DFT results

GGA-PBEsol run on orthorhombic Zr3HfP3O in Immm finished: mean density of states in a window of roughly ±0.4 eV centred on EF = 0.498 states/eV per atom
r²SCAN+SOC run on rhombohedral Pd6La2P in R-3m, (0001) surface plane, 17.0 Å thick film finished: work function = 4.11 eV
PBEsol+DMFT run on CuRh2O4 in Fd-3m, Se substituting for O, 1 in 16 finished: long-time d-shell moment in the paramagnet (maximum over sites) = 0.108 Bohr magnetons, maximum instantaneous local moment of a d shell = 1.172 Bohr magnetons
HSE06+D3(BJ) run on diindium pentatelluride(II) in C2/c, free-standing 2D crystal, layer count 2 finished: EA = 4.00 eV
LDA run on orthorhombic Ga2Sc3N5 in Immm, (010) surface plane, 6.7 Å thick film (remark: doubtful: it includes the strain energy of another functional's geometry) finished: surface energy = 1.28 J/m²
GGA-PBEsol run on tetragonal Bi3Sr7O2 in I4/mmm, neutral O vacancy defect (Vac_O), 24 atoms per supercell finished: mean density of states in a window of roughly ±0.4 eV centred on EF = 0.542 states/eV per atom
HSE run on ReSi11N16 in P1 (remark: doubtful) finished: maximum site-projected spin moment = 0.491 Bohr magnetons
r²SCAN+D4 run on hexagonal Mg3Ca in P63/mmc, (0001) surface plane, 10.6 Å thick film (remark: doubtful: it includes the strain energy of another functional's geometry) finished: surface energy = 0.66 J/m²